Calculated properties

- gas-phase ligand-exchange reaction ReF6 + SiCl4 → ReClF5 + SiCl3F: ωB97M-V//ωB97X-D3(BJ) (remark: not checked against measurements; strong spin-orbit coupling is left out) molar reaction enthalpy ΔrH at T = 298 K -39.8 kJ/mol, Gibbs free energy of reaction at 100 °C and 1 bar -47.2 kJ/mol, Gibbs free energy of reaction at 200 °C and 1 bar -49.0 kJ/mol, Gibbs free energy of reaction at 300 °C and 1 bar -50.8 kJ/mol, Gibbs free energy of reaction at 400 °C and 1 bar -52.5 kJ/mol
- gas-phase ligand-exchange reaction Mo(CH3)Cl4 + Al(CH3)3 → Mo(CH3)2Cl3 + Al(CH3)2Cl: r2SCAN-D4//ωB97X-D3(BJ) (remark: not checked against measurements) molar reaction enthalpy ΔrH at T = 298 K -81.1 kJ/mol
- protonolysis reaction WH2(O)Cl2(g) + H2(g) → WH3(O)Cl(g) + HCl(g): PBE0-D3(BJ)//ωB97X-D3(BJ) (remark: the same calculation in ωB97M-V missed its lab check on transition metals' reaction enthalpies) molar reaction enthalpy ΔrH at T = 298 K 90.6 kJ/mol
- the gas-phase insertion NbCl5 + SiHCl → Nb(SiHCl2)Cl4: PBE0-D3(BJ)//ωB97X-D3(BJ) (remark: the same calculation in ωB97M-V missed its lab check on transition metals' reaction enthalpies; an atom bridges the metal and another atom in the product) molar reaction enthalpy ΔrH at T = 298 K -205.6 kJ/mol
- gas-phase abstraction pathway from Si(OCH3)4 + OH to Si(OCH2)(OCH3)3 + H2O: PBE0-D3(BJ)//ωB97X-D3(BJ) molar reaction enthalpy ΔrH at T = 298 K -87.7 kJ/mol
- gas-phase oxygen transfer Ru(CH3)Cp(CO) + N2O → RuO(CH3)Cp(CO) + N2: r2SCAN-D4//ωB97X-D3(BJ) (remark: the same calculation in ωB97M-V missed its lab check on transition metals' reaction enthalpies) molar reaction enthalpy ΔrH at T = 298 K -151.8 kJ/mol
- gas-phase abstraction Cu(P(CH3)3)(acac) + Cl → Cu(P(CH2)(CH3)2)(acac) + HCl, acac: acetylacetonate: PW6B95-D3(BJ)//ωB97X-D3(BJ) (remark: the same calculation in ωB97M-V missed its lab check on transition metals' reaction enthalpies) molar reaction enthalpy ΔrH at T = 298 K -25.5 kJ/mol
- gas-phase protolysis of the scandium complex Sc(N(CH3)2)3 by HI to give Sc(N(CH3)2)2I + HN(CH3)2: PBE0-D3(BJ)//ωB97X-D3(BJ) (remark: the same calculation in ωB97M-V missed its lab check on transition metals' reaction enthalpies) molar reaction enthalpy ΔrH at T = 298 K -126.6 kJ/mol
- gas-phase reaction between Ta(N(CH3)2)5 and BH3 that forms TaH(N(CH3)2)4 and BH2N(CH3)2: PW6B95-D3(BJ)//ωB97X-D3(BJ) (remark: not checked against measurements) molar reaction enthalpy ΔrH at T = 298 K -101.5 kJ/mol
- gas-phase ligand transfer Ir(acac)(CO)2 + TiCl4 -> IrCl(CO)2 + Ti(acac)Cl3, acac: acetylacetonate: PBE0-D3(BJ)//ωB97X-D3(BJ) (remark: not checked against measurements) molar reaction enthalpy ΔrH at T = 298 K 54.7 kJ/mol
- gas-phase silyl group transfer between AlF3 and Si2Cl6 producing Al(SiCl3)F2 and SiCl3F: CCSD(T)//ωB97X-D3(BJ) (remark: not checked against measurements) molar reaction enthalpy ΔrH at T = 298 K 30.3 kJ/mol
- B(CH2)(CH3)2 + HF abstraction channel of the gas-phase F + B(CH3)3 reaction: PW6B95-D3(BJ)//ωB97X-D3(BJ) molar reaction enthalpy ΔrH at T = 298 K -159.8 kJ/mol
- the gas-phase oxidative addition PtCl2(CO)2 + H2S → PtH(SH)Cl2(CO)2: PW6B95-D3(BJ)//ωB97X-D3(BJ) (remark: the same calculation in ωB97M-V missed its lab check on transition metals' reaction enthalpies) molar reaction enthalpy ΔrH at T = 298 K 109.8 kJ/mol
- gas-phase ligand-exchange reaction SiH(CH3)3 + SiCl(CH3)3 → SiHCl(CH3)2 + Si(CH3)4: r2SCAN-D4//ωB97X-D3(BJ) (remark: not checked against measurements) molar reaction enthalpy ΔrH at T = 298 K 6.4 kJ/mol
- gas-phase addition MoO2(acac)2 + Si2H6 → MoO(SiH3O)(SiH3)(acac)2, acac: acetylacetonate: r2SCAN-D4//ωB97X-D3(BJ) (remark: not checked against measurements; a species has a lower, rearranged form) molar reaction enthalpy ΔrH at T = 298 K -21.3 kJ/mol
- gas-phase ligand exchange Ni(tmeda)Cl2 + Al(C2H5)3 → Ni(tmeda)(C2H5)Cl + Al(C2H5)2Cl, tmeda: tetramethylethylenediamine: PW6B95-D3(BJ)//ωB97X-D3(BJ) (remark: not checked against measurements; a ground state's spin is unsure) molar reaction enthalpy ΔrH at T = 298 K 21.6 kJ/mol